Simulation summary

Task: estimate the PET-OMat-S (machine-learned potential) result for Pt6Zn2N (Fm-3m).
Answer: longitudinal speed of sound in a polycrystal 3.906 km/s, transverse speed of sound in a polycrystal 1.503 km/s and elastic Debye temperature 207.2 K